Computed values

When the aqueous equilibrium [Mn(C2H5O7P2)(H2O)4]⁻ ⇌ [Mn(C2H4O7P2)(H2O)4]²⁻ + H⁺ (ligand, in any protonation state: 1-hydroxyethane-1,1-diphosphonate) is calculated with PBE0-D3(BJ)/SMD//B3LYP-D4 with no outer waters and a literature proton hydration energy (remark: the same calculation in ωB97M-V/SMD missed its lab check; the method's mean absolute error on like measurements is 4.1 log units), the acidity constant pK_a at 25 °C is 11.0.
When an O atom (bonded to 4 In; 3.10 Å from the defect) at interstitial H (charge +1; as a hydroxyl; nearest metals Zn at 2.4 Å, In at 2.5 Å, Zn at 2.5 Å, In at 2.9 Å and Zn at 3.1 Å) in amorphous In-Zn oxide (In:Zn = 2:1) is calculated with LAK on r²SCAN geometries (remark: such values missed their lab check; a learned potential made the glass), the oxygen-17 quadrupolar coupling C_Q is -0.97 MHz.
When the bimolecular oxidative-addition reaction between RuCl4(g) and N2H4(g) producing Ru(NH2)2Cl4(g) is calculated with CCSD(T)//ωB97X-D3(BJ) (remark: the same calculation in ωB97M-V missed its lab check on transition metals' reaction enthalpies; a ground state's spin is unsure; spin-contaminated; a species has a lower, rearranged form; the path may end in a higher isomer of the product), the ΔH of reaction at 298 K is -44.2 kJ mol⁻¹.
We ran ωB97M-V//ωB97X-D3(BJ) on gaseous SbH2(NiPr2) (name: (diisopropylamido)dihydridoantimony) (remark: the ion is at best metastable) and found that its antimony 5p content of the orbital containing the added electron in the relaxed negative ion is 58 %, its nitrogen 2p content of the orbital containing the added electron in the relaxed negative ion is 18 %, its hydrogen 1s content of the orbital containing the added electron in the relaxed negative ion is 12 % and its root-mean-square (RMS) radius of the orbital occupied by the extra electron in the geometry-optimized anion is 2.2 angstrom.
When a slab model of the orthorhombic Pca21 Hf0.5Zr0.5O2 (011) surface (free-standing, 8 cation layers) (clean slab, c as the polar axis, Hf layers alternating with Zr layers) is calculated with HSE06 on r²SCAN+rVV10 geometries (remark: not checked against measurements; it may have no barrier to the lower form; only metastable; the k-mesh can miss a band edge), the ionization energy I at the face with positive polarization charge is 5.24 eV, the ionization energy (IE) at the face with negative polarization charge is 7.10 eV, the electron affinity of the positive polar surface is 1.51 eV, the E_vac − E_CBM at the negative polar face is 3.38 eV and the calculated bandgap (counting any surface states) is 3.72 eV.
When a 6-atom Fe cluster on monolayer h-BN (lowest flat-lying form) is calculated with r²SCAN+rVV10, the minimum intra-cluster Fe-Fe bond length is 2.26 angstrom, the shortest distance to a surface N atom is 2.04 angstrom, the Bader charge transfer from the cluster to the support (positive when the cluster loses electrons) is 0.88 e, the total Hirshfeld spin moment of the cluster is 18.2 Bohr magnetons and the energy to detach the cluster from the support with its shape held frozen (positive if bound) is 1.69 eV.
We ran optB88-vdW//rev-vdW-DF2 on the reaction Ir(hfac)* + H* → Ir* + Hhfac* on Ir(111) (Hhfac: hexafluoroacetylacetone (enol), hfac: hexafluoroacetylacetonate) (remark: the same calculation in rev-vdW-DF2 missed its lab check; only an estimate, as no saddle converged) and found that its Ea relative to separately adsorbed reactants is 1.44 eV.
When the gas-phase dissociative ionization e⁻ + SeH(NHtBu) → Se(NHtBu) + H⁺ + 2 e⁻ is calculated with B2GP-PLYP-D3(BJ)//ωB97X-D3(BJ) (remark: not checked against measurements), the thermochemical reaction threshold ΔE(0 K) is 16.20 eV.
When the etch step (*Ge)2(*GeF)GeF + H2O(g) → (*Ge)2GeF(OH) + *GeHF (H2O breaking the Ge-Ge dimer bond) on (2×1)-reconstructed Ge(100) surface with each dimer atom capped by a single F (periodic slab with a lateral area of 1.28 nm²) is calculated with HSE06-D3(BJ)//r²SCAN+rVV10 (remark: not checked against measurements), the adsorption energy of the pre-reaction complex (negative if exothermic) is -0.63 eV and the E_rxn (product minus isolated reactants) is -0.58 eV.
We ran DFT (PBEsol) on an SnS-type monolayer of SnSiS2 (Si and S above, Sn and S below) (coherent reversal path at constant lattice) (remark: not checked against measurements; the gap closes away from the polar form, so it's sensitive to the k-mesh) and found that its switching energy barrier is 416.12 meV per 4-atom cell.
We ran harmonic transition-state theory on RPBE//rev-vdW-DF2 on the elementary step CH3CHCH2* + * → CH2CHCH2* + H* on NiAl(100) with Al termination and found that its log10 of the forward rate constant in s⁻¹ at 200 °C is 2.8, its log10 of the forward rate constant in s⁻¹ at 300 °C is 4.6, its log10 of the forward rate constant in s⁻¹ at 400 °C is 5.8, its log10(k_rev/s⁻¹) at 300 °C, per site at unit coverages is 2.5 and its log10 of the probability of reaction per surface impingement from the gas at 300 °C is -4.4.
We ran DFT (r2SCAN) on a Zn atom (bonded to 5 O; to 4 O without the defect; 2.68 Å from the defect) at interstitial H (charge -1; as a hydroxyl; nearest metals In at 2.7 Å, Zn at 2.7 Å, Zn at 2.7 Å, Ga at 2.9 Å and Zn at 3.0 Å) in amorphous In-Ga-Zn oxide (In:Ga:Zn = 2:1:2) (remark: such values missed their lab check; a learned potential made the glass; metals trap two of the electrons, and in HSE06 such forms are almost never as stable as charge +1; includes a lasting rearrangement of the glass) and found that its C_Q(⁶⁷Zn) is 27.3 MHz and its quadrupole asymmetry parameter η is 0.12.